Relaxed structures from a DFT study of Se on Si's site at the 90° Shockley partial in Si (Fd-3m)

They can include metastable forms and reference structures, such as a clean host or a free molecule. Learned potentials proposed many of the starting structures, and made any amorphous part.

The defect in the dipole's cell (SeSi575, charge -2), relaxed in r2SCAN:
576
Lattice="18.8433 -18.9121 -0.0004 21.0148 18.9121 -0.0003 0 0 15.3992" pbc="T T T"
Si 16.459 -12.989 0.042
Si 23.085 -12.988 0.045
Si 18.672 -12.201 0.037
Si 25.257 -12.151 0.039
Si 11.931 -9.85 0.031
Si 18.636 -9.842 -0.001
Si 14.166 -9.05 -0.001
Si 9.707 -5.787 0.048
Si 30.726 5.797 0.04
Si 32.952 6.665 0.045
Si 26.265 9.056 0.007
Si 21.791 9.851 0
Si 28.5 9.859 0.033
Si 15.166 12.171 0.026
Si 21.755 12.212 0.035
Si 17.343 13 0.031
Si 23.971 13 0.046
Si 21.01 -16.151 0.096
Si 16.561 -15.348 0.078
Si 7.479 -6.655 0.051
Si 9.699 -3.371 0.068
Si 31.835 -2.93 0.064
Si 5.07 -2.747 0.105
Si 35.367 2.758 0.084
Si 8.652 2.9 0.129
Si 30.737 3.385 0.054
Si 4.343 3.57 0.099
Si 17.246 15.351 0.078
Si 23.873 15.36 0.085
Si 19.423 16.16 0.084
Si 37.979 -0.39 0.151
Si 2.486 0.404 0.181
Si 35.738 0.405 0.19
Si 4.743 -0.391 0.255
Si 31.489 -0.644 0.362
Si 9.095 0.62 0.532
Si 11.364 0.628 1.429
Si 29.4 -0.543 1.536
Si 15.748 -0.401 1.698
Si 24.657 0.399 1.744
Si 13.149 -3.477 1.826
Si 19.886 -3.55 1.839
Si 26.471 -3.534 1.823
Si 28.689 -2.796 1.793
Si 15.445 -2.744 1.826
Si 22.115 -2.74 1.834
Si 22.403 -0.391 1.792
Si 18.006 0.391 1.766
Si 18.298 2.739 1.824
Si 11.783 2.911 1.786
Si 20.533 3.548 1.842
Si 27.284 3.481 1.84
Si 13.999 3.596 1.807
Si 14.058 5.936 1.845
Si 15.289 -9.844 1.928
Si 21.947 -9.839 1.921
Si 28.519 -9.789 1.869
Si 17.517 -9.061 1.918
Si 24.143 -9.023 1.912
Si 30.73 -6.771 1.862
Si 17.549 -6.699 1.88
Si 24.167 -6.675 1.878
Si 13.082 -5.856 1.881
Si 19.776 -5.907 1.874
Si 26.375 -5.883 1.859
Si 24.987 2.739 1.861
Si 20.641 5.907 1.874
Si 27.349 5.858 1.902
Si 16.266 6.702 1.869
Si 22.873 6.701 1.887
Si 9.688 6.805 1.863
Si 16.283 9.047 1.905
Si 22.905 9.064 1.921
Si 11.902 9.823 1.866
Si 25.136 9.85 1.933
Si 18.481 9.853 1.916
Si 17.696 -16.143 2.013
Si 19.894 -15.349 2.013
Si 13.092 -13.024 1.973
Si 19.787 -12.993 1.969
Si 15.315 -12.214 1.962
Si 21.985 -12.194 1.964
Si 10.816 -9.024 1.957
Si 10.828 -6.623 1.96
Si 32.914 -5.974 1.958
Si 6.322 -5.885 1.981
Si 32.856 -3.645 2.018
Si 6.248 -3.512 2.018
Si 34.992 -2.756 2.008
Si 8.469 -2.647 2.03
Si 31.964 2.636 1.988
Si 5.442 2.771 2.035
Si 34.178 3.514 1.997
Si 7.571 3.664 2.042
Si 7.51 5.997 1.97
Si 29.603 6.629 1.956
Si 29.615 9.031 1.958
Si 18.441 12.207 1.953
Si 25.11 12.22 1.966
Si 20.64 13.003 1.965
Si 20.536 15.359 2.005
Si 22.733 16.153 2.017
Si 1.415 -0.399 2.099
Si 34.694 -0.399 2.135
Si 39.024 0.409 2.087
Si 5.81 0.423 2.205
Si 32.432 0.306 2.254
Si 8.091 -0.309 2.391
Si 12.382 -0.305 3.424
Si 14.674 0.403 3.597
Se 27.685 0.356 3.604
Si 29.625 -3.733 3.729
Si 12.028 -2.646 3.743
Si 19.074 -0.408 3.699
Si 21.315 0.412 3.711
Si 15.008 2.747 3.723
Si 10.78 3.761 3.737
Si 18.625 -9.854 3.849
Si 25.22 -9.82 3.841
Si 20.837 -9.064 3.841
Si 14.167 -9.046 3.848
Si 27.416 -9.041 3.796
Si 14.196 -6.669 3.81
Si 20.856 -6.712 3.804
Si 27.413 -6.72 3.782
Si 29.629 -6.038 3.778
Si 16.444 -5.905 3.799
Si 23.063 -5.914 3.797
Si 23.146 -3.571 3.765
Si 16.546 -3.545 3.756
Si 18.799 -2.756 3.759
Si 25.363 -2.813 3.75
Si 25.436 -0.486 3.754
Si 21.617 2.758 3.765
Si 28.424 2.81 3.803
Si 17.232 3.536 3.752
Si 23.871 3.554 3.775
Si 17.333 5.893 3.789
Si 23.979 5.914 3.809
Si 10.783 6.067 3.776
Si 13.003 6.744 3.774
Si 19.548 6.697 3.803
Si 26.228 6.684 3.819
Si 13.001 9.066 3.791
Si 19.576 9.057 3.837
Si 15.2 9.837 3.834
Si 21.792 9.851 3.849
Si 21.009 -16.152 3.947
Si 16.55 -15.355 3.93
Si 16.45 -12.997 3.892
Si 23.083 -12.991 3.895
Si 18.664 -12.211 3.888
Si 25.255 -12.154 3.889
Si 11.935 -9.844 3.879
Si 7.481 -6.655 3.9
Si 9.707 -5.787 3.896
Si 9.701 -3.371 3.918
Si 31.736 -2.835 3.922
Si 35.355 2.751 3.936
Si 30.765 3.389 3.899
Si 4.342 3.569 3.95
Si 30.731 5.804 3.887
Si 32.956 6.674 3.892
Si 26.263 9.062 3.853
Si 28.5 9.859 3.881
Si 15.165 12.171 3.876
Si 21.756 12.211 3.885
Si 17.34 13.002 3.883
Si 23.972 13 3.896
Si 17.241 15.355 3.926
Si 23.873 15.36 3.936
Si 19.419 16.161 3.937
Si 5.07 -2.747 3.955
Si 37.956 -0.392 4.022
Si 2.484 0.402 4.034
Si 8.653 2.9 3.979
Si 31.177 -0.541 4.116
Si 4.742 -0.391 4.105
Si 35.704 0.399 4.067
Si 9.098 0.622 4.383
Si 11.367 0.627 5.279
Si 28.983 -0.551 5.357
Si 15.746 -0.401 5.549
Si 28.593 -2.868 5.614
Si 18.002 0.39 5.619
Si 11.784 2.911 5.636
Si 28.518 -9.79 5.718
Si 30.728 -6.777 5.706
Si 17.544 -6.703 5.73
Si 24.143 -6.699 5.727
Si 13.082 -5.856 5.73
Si 19.771 -5.912 5.725
Si 26.349 -5.932 5.708
Si 19.876 -3.556 5.691
Si 26.394 -3.597 5.689
Si 13.149 -3.477 5.676
Si 15.444 -2.746 5.675
Si 22.1 -2.746 5.688
Si 22.319 -0.393 5.661
Si 24.528 0.432 5.674
Si 18.297 2.737 5.674
Si 24.963 2.759 5.699
Si 20.53 3.548 5.692
Si 27.254 3.523 5.724
Si 14 3.594 5.656
Si 14.059 5.935 5.694
Si 20.641 5.907 5.725
Si 27.334 5.887 5.746
Si 16.267 6.701 5.718
Si 22.872 6.702 5.737
Si 9.688 6.804 5.713
Si 11.902 9.817 5.715
Si 13.083 -13.025 5.822
Si 19.783 -12.998 5.819
Si 15.309 -12.218 5.811
Si 21.98 -12.202 5.814
Si 15.285 -9.847 5.777
Si 21.937 -9.849 5.772
Si 17.514 -9.064 5.769
Si 10.815 -9.025 5.805
Si 24.132 -9.04 5.763
Si 10.828 -6.622 5.809
Si 32.901 -5.952 5.79
Si 6.324 -5.885 5.83
Si 32.83 -3.612 5.836
Si 34.169 3.513 5.849
Si 7.51 5.996 5.82
Si 29.599 6.629 5.803
Si 16.284 9.046 5.753
Si 29.615 9.031 5.806
Si 22.906 9.064 5.77
Si 18.481 9.853 5.765
Si 25.137 9.851 5.783
Si 18.44 12.208 5.802
Si 25.111 12.22 5.815
Si 20.64 13.002 5.814
Si 17.693 -16.146 5.863
Si 19.89 -15.353 5.863
Si 6.252 -3.513 5.867
Si 34.974 -2.755 5.852
Si 8.472 -2.647 5.878
Si 39.02 0.407 5.942
Si 31.948 2.643 5.857
Si 5.443 2.771 5.885
Si 7.572 3.664 5.891
Si 20.534 15.358 5.855
Si 22.732 16.152 5.868
Si 1.415 -0.4 5.954
Si 34.563 -0.414 5.973
Si 32.237 0.274 6.057
Si 5.812 0.423 6.053
Si 8.092 -0.309 6.24
Si 12.382 -0.306 7.275
Si 27.941 0.347 7.319
Si 25.678 -0.393 7.513
Si 14.676 0.404 7.451
Si 27.418 -9.046 7.648
Si 27.413 -6.726 7.633
Si 29.627 -6.03 7.612
Si 23.077 -5.891 7.648
Si 29.62 -3.719 7.565
Si 16.54 -3.549 7.608
Si 23.17 -3.537 7.615
Si 18.794 -2.759 7.613
Si 25.384 -2.739 7.599
Si 12.027 -2.647 7.593
Si 19.05 -0.41 7.565
Si 21.283 0.411 7.589
Si 15.008 2.747 7.574
Si 28.381 2.671 7.619
Si 21.61 2.758 7.617
Si 17.232 3.534 7.601
Si 23.868 3.557 7.628
Si 10.781 3.761 7.586
Si 17.334 5.89 7.637
Si 10.783 6.067 7.625
Si 13.003 6.744 7.624
Si 13 9.066 7.641
Si 16.449 -12.995 7.741
Si 23.083 -12.992 7.745
Si 18.665 -12.208 7.737
Si 25.256 -12.156 7.739
Si 11.926 -9.854 7.729
Si 18.629 -9.849 7.699
Si 25.221 -9.822 7.692
Si 14.162 -9.054 7.698
Si 20.842 -9.054 7.692
Si 7.481 -6.655 7.749
Si 14.191 -6.674 7.66
Si 20.867 -6.698 7.655
Si 16.44 -5.91 7.65
Si 9.709 -5.786 7.746
Si 30.719 3.375 7.749
Si 30.715 5.792 7.739
Si 23.976 5.915 7.66
Si 19.548 6.697 7.652
Si 26.225 6.693 7.676
Si 32.943 6.66 7.742
Si 19.577 9.055 7.685
Si 26.261 9.07 7.709
Si 15.197 9.845 7.675
Si 21.792 9.85 7.699
Si 28.501 9.86 7.731
Si 15.157 12.183 7.71
Si 21.758 12.21 7.733
Si 17.336 13.005 7.729
Si 23.973 12.999 7.745
Si 21.011 -16.153 7.795
Si 16.548 -15.355 7.778
Si 9.701 -3.371 7.768
Si 31.757 -2.874 7.789
Si 5.072 -2.748 7.803
Si 35.349 2.752 7.784
Si 8.654 2.9 7.829
Si 4.343 3.568 7.799
Si 17.232 15.358 7.772
Si 23.876 15.358 7.784
Si 19.412 16.161 7.782
Si 37.918 -0.395 7.855
Si 2.493 0.403 7.88
Si 35.641 0.391 7.89
Si 4.748 -0.391 7.954
Si 31.283 -0.593 8.127
Si 9.098 0.621 8.23
Si 29.037 -0.6 9.128
Si 11.367 0.629 9.128
Si 15.742 -0.399 9.408
Si 26.415 -3.576 9.522
Si 13.148 -3.477 9.527
Si 19.885 -3.547 9.542
Si 28.63 -2.885 9.481
Si 15.445 -2.745 9.528
Si 22.115 -2.735 9.539
Si 22.389 -0.386 9.493
Si 17.996 0.392 9.484
Si 24.64 0.413 9.463
Si 18.294 2.74 9.528
Si 24.97 2.755 9.546
Si 11.784 2.912 9.486
Si 20.529 3.549 9.546
Si 14 3.596 9.507
Si 14.058 5.936 9.545
Si 15.287 -9.844 9.628
Si 21.941 -9.844 9.621
Si 28.518 -9.792 9.57
Si 17.518 -9.06 9.619
Si 24.137 -9.034 9.613
Si 30.725 -6.769 9.551
Si 17.549 -6.698 9.58
Si 24.153 -6.689 9.576
Si 32.91 -5.975 9.646
Si 13.081 -5.857 9.581
Si 19.778 -5.905 9.576
Si 26.358 -5.916 9.554
Si 27.266 3.495 9.551
Si 20.639 5.908 9.576
Si 27.339 5.872 9.593
Si 16.267 6.701 9.563
Si 22.87 6.702 9.59
Si 9.689 6.803 9.563
Si 16.284 9.045 9.593
Si 22.904 9.064 9.622
Si 11.9 9.823 9.561
Si 18.482 9.852 9.612
Si 25.134 9.853 9.637
Si 18.441 12.207 9.647
Si 17.694 -16.144 9.708
Si 19.892 -15.351 9.711
Si 13.086 -13.021 9.672
Si 19.785 -12.995 9.668
Si 15.313 -12.214 9.661
Si 21.982 -12.198 9.663
Si 10.814 -9.025 9.656
Si 10.827 -6.622 9.659
Si 6.322 -5.886 9.68
Si 32.844 -3.643 9.702
Si 6.25 -3.513 9.716
Si 34.978 -2.758 9.708
Si 8.47 -2.648 9.728
Si 31.949 2.656 9.706
Si 5.444 2.77 9.734
Si 34.173 3.518 9.699
Si 7.572 3.664 9.741
Si 7.51 5.996 9.67
Si 29.597 6.63 9.656
Si 29.612 9.033 9.657
Si 25.109 12.222 9.667
Si 20.64 13.001 9.661
Si 20.537 15.358 9.698
Si 22.734 16.151 9.712
Si 1.411 -0.4 9.787
Si 39.015 0.407 9.767
Si 34.602 -0.411 9.857
Si 5.816 0.423 9.903
Si 32.308 0.308 10.008
Si 8.094 -0.309 10.089
Si 12.376 -0.304 11.128
Si 28.052 0.318 11.163
Si 25.755 -0.388 11.345
Si 14.666 0.404 11.304
Si 29.639 -3.73 11.434
Si 25.417 -2.731 11.446
Si 12.026 -2.647 11.444
Si 19.087 -0.404 11.413
Si 21.343 0.407 11.432
Si 15.006 2.748 11.425
Si 10.78 3.76 11.437
Si 18.635 -9.843 11.548
Si 25.223 -9.818 11.542
Si 14.165 -9.05 11.549
Si 20.848 -9.048 11.542
Si 27.419 -9.04 11.497
Si 14.194 -6.67 11.511
Si 20.877 -6.69 11.505
Si 27.417 -6.718 11.482
Si 29.636 -6.036 11.472
Si 16.446 -5.905 11.501
Si 23.09 -5.881 11.498
Si 16.548 -3.543 11.46
Si 23.194 -3.525 11.464
Si 18.805 -2.753 11.465
Si 28.398 2.662 11.46
Si 21.619 2.758 11.469
Si 17.23 3.538 11.454
Si 23.877 3.548 11.48
Si 17.331 5.896 11.488
Si 23.978 5.911 11.512
Si 10.783 6.066 11.477
Si 13.001 6.746 11.472
Si 19.546 6.697 11.504
Si 26.23 6.68 11.525
Si 12.999 9.069 11.489
Si 19.575 9.056 11.536
Si 15.204 9.827 11.523
Si 21.011 -16.152 11.643
Si 16.557 -15.349 11.627
Si 16.456 -12.99 11.591
Si 23.084 -12.989 11.594
Si 18.67 -12.202 11.587
Si 25.257 -12.153 11.589
Si 11.929 -9.85 11.58
Si 7.478 -6.656 11.6
Si 9.706 -5.788 11.596
Si 9.698 -3.372 11.618
Si 31.777 -2.889 11.649
Si 35.361 2.759 11.633
Si 30.731 3.383 11.604
Si 4.343 3.57 11.648
Si 30.72 5.797 11.592
Si 32.949 6.664 11.594
Si 26.259 9.059 11.557
Si 21.791 9.849 11.551
Si 28.497 9.858 11.582
Si 15.172 12.156 11.557
Si 21.756 12.21 11.583
Si 17.343 12.998 11.577
Si 23.971 13 11.596
Si 17.249 15.351 11.618
Si 23.873 15.359 11.634
Si 19.425 16.159 11.628
Si 5.07 -2.748 11.653
Si 37.964 -0.392 11.7
Si 2.487 0.403 11.721
Si 35.714 0.404 11.739
Si 8.652 2.901 11.679
Si 4.743 -0.391 11.798
Si 31.331 -0.608 12.025
Si 9.094 0.622 12.083
Si 29.08 -0.59 13.037
Si 11.361 0.629 12.981
Si 28.656 -2.877 13.348
Si 15.746 -0.399 13.252
Si 22.444 -0.386 13.348
Si 18.006 0.393 13.323
Si 24.722 0.403 13.324
Si 11.782 2.911 13.337
Si 28.518 -9.788 13.42
Si 30.731 -6.772 13.41
Si 17.555 -6.694 13.431
Si 24.161 -6.682 13.427
Si 13.081 -5.856 13.431
Si 19.786 -5.9 13.426
Si 26.367 -5.907 13.407
Si 26.436 -3.566 13.378
Si 13.148 -3.476 13.377
Si 19.898 -3.542 13.392
Si 15.444 -2.744 13.376
Si 22.133 -2.732 13.39
Si 18.297 2.741 13.377
Si 24.991 2.75 13.397
Si 20.534 3.547 13.397
Si 27.285 3.482 13.403
Si 13.998 3.598 13.357
Si 14.057 5.938 13.394
Si 20.64 5.907 13.427
Si 27.346 5.861 13.443
Si 16.265 6.703 13.418
Si 22.874 6.697 13.442
Si 9.688 6.806 13.414
Si 11.902 9.822 13.414
Si 13.095 -13.014 13.523
Si 19.788 -12.992 13.518
Si 15.32 -12.209 13.512
Si 21.985 -12.195 13.513
Si 15.292 -9.839 13.478
Si 21.946 -9.84 13.471
Si 17.522 -9.055 13.469
Si 10.814 -9.025 13.507
Si 24.141 -9.028 13.463
Si 10.827 -6.622 13.51
Si 32.926 -6.005 13.486
Si 6.321 -5.886 13.531
Si 32.886 -3.685 13.534
Si 34.187 3.527 13.55
Si 7.51 5.997 13.52
Si 29.601 6.632 13.508
Si 16.283 9.048 13.452
Si 29.612 9.034 13.507
Si 22.904 9.061 13.473
Si 25.136 9.847 13.486
Si 18.481 9.852 13.464
Si 18.441 12.207 13.5
Si 25.109 12.219 13.517
Si 20.64 13.002 13.512
Si 17.7 -16.142 13.559
Si 19.896 -15.348 13.56
Si 6.248 -3.513 13.567
Si 35.003 -2.764 13.551
Si 8.469 -2.648 13.579
Si 1.425 -0.398 13.64
Si 39.038 0.412 13.621
Si 31.97 2.662 13.556
Si 5.442 2.771 13.584
Si 7.571 3.665 13.591
Si 20.536 15.358 13.551
Si 22.734 16.152 13.564
Si 34.677 -0.409 13.682
Si 32.422 0.327 13.826
Si 5.807 0.423 13.752
Si 8.087 -0.309 13.94
Si 12.379 -0.305 14.974
Si 28.16 0.296 15.122
Si 14.671 0.406 15.149
Si 25.829 -0.395 15.234
Si 27.421 -9.032 15.349
Si 27.424 -6.708 15.337
Si 29.642 -6.02 15.327
Si 16.444 -5.906 15.349
Si 23.093 -5.879 15.349
Si 29.666 -3.708 15.299
Si 16.546 -3.545 15.307
Si 23.202 -3.524 15.318
Si 18.803 -2.755 15.309
Si 25.425 -2.726 15.301
Si 12.025 -2.647 15.293
Si 19.086 -0.407 15.251
Si 21.34 0.405 15.264
Si 15.007 2.749 15.273
Si 28.42 2.653 15.315
Si 21.627 2.754 15.319
Si 17.23 3.538 15.303
Si 23.89 3.54 15.33
Si 10.779 3.761 15.287
Si 17.332 5.895 15.339
Si 10.783 6.067 15.326
Si 13.002 6.746 15.324
Si 13 9.069 15.342
Si 25.226 -9.815 15.392
Si 20.85 -9.046 15.391
Si 14.194 -6.671 15.36
Si 20.88 -6.689 15.356
Si 23.985 5.903 15.363
Si 19.547 6.698 15.353
Si 26.237 6.673 15.375
Si 19.575 9.057 15.386
Si 15.201 9.837 15.383
